Simulation summary

We ran HSE06 on Sc2InAlN4 [R3m] and found that its calculated min. direct gap is 2.786 eV.
We ran PET-MAD-S 1.6 (machine-learned potential) on rhombohedral SnCuSbTe [R3m] and found that its Hill-averaged shear modulus G_H is 18.20 GPa, its Hill-averaged Young's modulus is 48.29 GPa, its elastic tensor component C11 is 76.12 GPa, its elastic tensor component C12 is 32.24 GPa, its elastic tensor component C13 is 28.99 GPa and its elastic tensor component C33 is 86.18 GPa.
When rhombohedral KHBr2 [R-3m] is calculated with optPBE-vdW, the conduction-band effective mass is 0.42 m0.
When tetragonal AgYLaSr [P4mm] (on the lattice of CaLaYAg) is calculated with GGA-PBEsol, the electrical resistivity at 300 K is 63.1 μΩ·cm.
When hexagonal AuCaSi2 [P63/mmc] is calculated with MACE-MPA-0 (machine-learned potential) (remark: without LO-TO splitting), the highest optical phonon frequency at Γ is 244 cm^-1.
When orthorhombic VTaAsP [Imm2] is calculated with r²SCAN, the N(E) within ~0.2 eV of E_F is 0.200 states/eV per atom and the mean Fermi velocity ⟨v_F⟩ is 2.824 10⁵ m/s.
When orthorhombic Hf3Se [Cmcm] is calculated with WC, the N(E) within ~0.2 eV of E_F is 0.629 states/eV per atom.
We ran DD-PBE0 on monoclinic Hf2Na2O5 [C2/m] (+1.5% uniaxial strain along [100], other dimensions held) and found that its calculated min. direct gap is 6.655 eV.
When tetragonal Hg3SeTe2 [I-4m2] (-0.75% uniaxial strain along [100]) is calculated with r²SCAN, the calculated energy band gap is 0.00 eV.
When Ca4MgTe3S2 [Imm2] is calculated with MS-PBEl, the heat of formation is -1.67 eV atom⁻¹.
We ran r2SCAN+D3(BJ)-ATM on orthorhombic TiZr2Te2 [Cmcm] and found that its N(E) within ~0.4 eV of E_F is 0.632 states/eV per atom and its ΔH_mix relative to Zr3Te2 (I4/mmm) and Ti3Te2 (I4/mmm) is 39.69 meV atom⁻¹.
We ran mBEEF on orthorhombic MoTaN2 [Pmma] (remark: doubtful: it includes the strain energy of another functional's geometry) and found that its heat of formation is -0.66 eV atom⁻¹.
When tetragonal Ni2SrAs2 [I4/mmm] is calculated with r²SCAN, the N(E) within ~0.2 eV of E_F is 0.618 states/eV per atom.
When unstrained SiC (α) is measured, the electronic permittivity is 6.7 (from n squared). When unstrained SiC (α, P63mc) is measured, the refractive index is 2.68. We ran GGA-PBEsol on 21R-SiC [R3m] (+1.2% uniaxial strain along [1-100]) and found that its min. optical phonon freq. at Γ (imag. as negative) is 122.0 cm^-1, its ε_∞ (isotropic average) is 7.194 and its isotropically averaged refractive index n(λ → ∞) is 2.682.
We ran GGA-PBEsol on tetragonal HgLiRbSe2 [I-4m2] (remark: without LO-TO splitting) and found that its highest optical phonon frequency at Γ is 286 cm^-1.
When tetragonal Ag2GeMoN4 [I-4] is calculated with GGA-PBEsol, the min. optical phonon freq. at Γ (imag. as negative) is 49.98 cm^-1.